First-principles data

With ωB97X-D3(BJ), we obtain for the gas-phase ligand-exchange reaction TiF4 + GeH4 → TiHF3 + GeH3F a distance between the Ti and F atoms of the reacting bond in the first reactant of 1.74 angstrom, a MBO of the reacting Ti–F bond in reactant 1 of 0.98, a Hirshfeld partial charge on the Ti atom of the first reactant of 0.84 e, a reacting Ge-H bond distance in reactant 2 of 1.53 angstrom, a Mayer bond order in reactant 2 of the Ge–H bond involved in the reaction of 0.96 and a net atomic charge of Ge in the second reactant from Hirshfeld analysis of 0.24 e.